First-principles data

With r2SCAN+rVV10, we obtain for Ta(NtBu)(NEt2)3 adsorbed on bare Ge(100), with buckled dimers (p(2×2)) (coverage 0.39 per nm², intact) a shortest N_ads–Ge_surf bond distance of 2.05 angstrom, a largest change in Ta-N bond length on adsorption of 0.182 angstrom, a largest change in C-N bond length on adsorption of 0.038 angstrom and a largest adsorption-induced change in C-C bond length of -0.014 angstrom.